Computed values

Mo7Ni [No. 229], neutral V(Mo) (next to 8 Mo), 32-atom host supercell, Mo-rich regime by PET-MAD-S 1.6 (machine-learned potential) -> energy of formation 2.77 eV
Ga3AlP2As2 [Cmm2], neutral Ga-on-As antisite, 32-atom cell, from the pure elements by DFT-LDA (remark: doubtful: it includes the strain energy of another functional's geometry) -> energy of formation 2.38 eV